Simulation summary

formula & space group & system & theory & result \\
\hline
tetragonal NiRh$_2$ScB & P4/mmm & neutral missing B atom (V$_{\mathrm{B}}$), 30-atom cell & r2SCAN+rVV10 & density of electronic states g(E) within roughly 0.4 eV on either side of the Fermi level 0.597 states/eV per atom \\
tetragonal Al$_2$Ni & I4/mmm & - & r2SCAN+SOC & density of electronic states g(E) within roughly 0.4 eV on either side of the Fermi level 0.370 states/eV per atom \\
cubic manganese aluminum & Pm-3m & Be on the Mn site (Be$_{\mathrm{Mn}}$), 12.5% Be & HSE06 hybrid DFT & density of electronic states g(E) within roughly 0.4 eV on either side of the Fermi level 0.249 states/eV per atom; spin polarization near E$_F$ -58.06 %; M$_{tot}$ per cell 24.37 μB; largest on-site spin moment 3.822 μB \\
Sr2Pd4InAs3 & C222 & Na substituting for Sr, 1 in 6 & r2SCAN meta-GGA & density of electronic states g(E) within roughly 0.4 eV on either side of the Fermi level 0.505 states/eV per atom \\
HoAg2In & Fm-3m & - & MS0 & density of electronic states g(E) within roughly 0.4 eV on either side of the Fermi level 1.374 states/eV per atom; spin polarization near E$_F$ -70.35 %; largest on-site spin moment 3.503 μB \\
tetragonal FeRuCaP$_2$ & I-4m2 & - & HSE06 hybrid DFT & density of electronic states g(E) within roughly 0.4 eV on either side of the Fermi level 0.242 states/eV per atom \\
La2Ir3ZnGe4 & C222 & neutral Ir vacancy (5-fold site), 30-atom cell & mBEEF & density of electronic states g(E) within roughly 0.4 eV on either side of the Fermi level 0.517 states/eV per atom \\
triclinic TaZr$_2$Se$_6$ & P-1 & - & rev-vdW-DF2 & density of electronic states g(E) within roughly 0.4 eV on either side of the Fermi level 0.344 states/eV per atom \\
tetragonal InPd$_4$Ca$_2$Sb$_3$ & P-4m2 & - & HSEsol & density of electronic states g(E) within roughly 0.4 eV on either side of the Fermi level 0.407 states/eV per atom \\
trigonal MoNbSe$_3$Te & P-3m1 & Sb on the Te site (Sb$_{\mathrm{Te}}$), 1 in 6 & HSE06 hybrid DFT & density of electronic states g(E) within roughly 0.4 eV on either side of the Fermi level 0.344 states/eV per atom \\
cubic Pt$_3$V & Pm-3m & Al on the vanadium site (Al$_{\mathrm{V}}$), 1 in 8 & DFT (PBEsol) & density of electronic states g(E) within roughly 0.4 eV on either side of the Fermi level 0.953 states/eV per atom; spin polarization near E$_F$ 60.78 %; M$_{tot}$ per cell 8.023 μB; largest on-site spin moment 1.406 μB \\
YAgAl2 & C2/m & - & r2SCAN+rVV10 & density of electronic states g(E) within roughly 0.4 eV on either side of the Fermi level 0.483 states/eV per atom \\
orthorhombic Zn$_3$Sc$_2$Si & Fmmm & - & DFT (PBEsol) & density of electronic states g(E) within roughly 0.4 eV on either side of the Fermi level 0.551 states/eV per atom \\
Zr3AgZn2 & P4/mmm & - & MS-PBEl & density of electronic states g(E) within roughly 0.4 eV on either side of the Fermi level 0.849 states/eV per atom \\
monoclinic dizirconium carbide & C2/m & Cl on the C site (Cl$_{\mathrm{C}}$), 1 in 12 & r2SCAN-L & density of electronic states g(E) within roughly 0.4 eV on either side of the Fermi level 0.636 states/eV per atom \\
tetragonal Cu$_2$Ag & I4/mmm & neutral missing Ag atom (V$_{\mathrm{Ag}}$), 27-atom cell & r2SCAN+D4 & density of electronic states g(E) within roughly 0.4 eV on either side of the Fermi level 0.262 states/eV per atom \\
hexagonal GaTi$_4$C$_2$S & P-6m2 & Zn on the Ga site (Zn$_{\mathrm{Ga}}$), 1 in 4 & HSE06 hybrid DFT & density of electronic states g(E) within roughly 0.4 eV on either side of the Fermi level 0.252 states/eV per atom \\
trigonal Al$_6$Ni$_3$CoRu$_2$ & P3m1 & neutral antisite Al on the Ru sublattice (Al$_{\mathrm{Ru}}$) (next to 8 Al, 3 Ni and 3 Ru), 48-atom cell & HSE03 & density of electronic states g(E) within roughly 0.4 eV on either side of the Fermi level 0.320 states/eV per atom \\
ZrTi3Ge3Si5 & P2 & Ga substituting for Ge (next to 2 Ge, 7 Si, 3 Ti and 2 Zr), 1 in 9 & DFT-LDA & density of electronic states g(E) within roughly 0.4 eV on either side of the Fermi level 0.405 states/eV per atom \\
TiCuAl6 & Cmmm & - & DFT-LDA & density of electronic states g(E) within roughly 0.4 eV on either side of the Fermi level 0.366 states/eV per atom \\
orthorhombic SrSi$_6$ & Cmcm & Al on the Si site (Al$_{\mathrm{Si}}$) (site 2 of 3), 1 in 36 & WC & density of electronic states g(E) within roughly 0.4 eV on either side of the Fermi level 0.292 states/eV per atom \\
6R-tantalum(IV) selenide & - & Sn on the Ta site (Sn$_{\mathrm{Ta}}$) (site 2 of 2), 1 in 8 & rMS-RPBEl & density of electronic states g(E) within roughly 0.4 eV on either side of the Fermi level 0.475 states/eV per atom \\
monoclinic Ti$_2$PdNi & Pm & - & r2SCAN meta-GGA & density of electronic states g(E) within roughly 0.4 eV on either side of the Fermi level 0.995 states/eV per atom \\
trigonal In$_8$Co & P31m & neutral missing In atom (V$_{\mathrm{In}}$) (next to 2 Co and 8 In), 27-atom cell & AM05 & density of electronic states g(E) within roughly 0.4 eV on either side of the Fermi level 0.578 states/eV per atom \\
monoclinic NiCoFeB$_3$ & Cm & neutral missing Ni atom (V$_{\mathrm{Ni}}$) (site 1 of 2), 36-atom cell & DFT (PBEsol) & density of electronic states g(E) within roughly 0.4 eV on either side of the Fermi level 0.478 states/eV per atom; spin polarization near E$_F$ -1.37 %; M$_{tot}$ per cell 3.562 μB; largest on-site spin moment 0.765 μB \\
Pd6AuAg & P4/mmm & neutral Pd vacancy (next to 4 Ag and 8 Pd), 32-atom cell & DFT (PBEsol) & density of electronic states g(E) within roughly 0.4 eV on either side of the Fermi level 1.220 states/eV per atom \\
hexagonal NiTiSi & P-62m & Ga on the Si site (Ga$_{\mathrm{Si}}$) (next to 3 Ni and 6 Ti), 1 in 9 & r2SCAN+SOC & density of electronic states g(E) within roughly 0.4 eV on either side of the Fermi level 0.625 states/eV per atom \\
L12 Co$_3$V & - & Ni on the Co site (Ni$_{\mathrm{Co}}$), 1 in 24 & DFT (PBEsol) & density of electronic states g(E) within roughly 0.4 eV on either side of the Fermi level 0.982 states/eV per atom \\
tetragonal NiCo$_2$Fe$_4$Mn & I4/mmm & - & BEEF-vdW & density of electronic states g(E) within roughly 0.4 eV on either side of the Fermi level 0.954 states/eV per atom; spin polarization near E$_F$ -34.08 %; largest on-site spin moment 2.691 μB \\
tetragonal Al$_3$Co$_2$Nb & P4/mmm & Cd on the Al site (Cd$_{\mathrm{Al}}$) (8-fold site), 1 in 12 & DFT (PBEsol) & density of electronic states g(E) within roughly 0.4 eV on either side of the Fermi level 0.527 states/eV per atom \\
tetragonal TaCa$_6$O$_8$ & I4/mmm & N on the O site (N$_{\mathrm{O}}$) (6-fold site), 1 in 16 & HISS & density of electronic states g(E) within roughly 0.4 eV on either side of the Fermi level 0.237 states/eV per atom \\
Ag5Sn & R32 & Pb substituting for Sn, 25% Pb & r2SCAN meta-GGA & density of electronic states g(E) within roughly 0.4 eV on either side of the Fermi level 0.277 states/eV per atom \\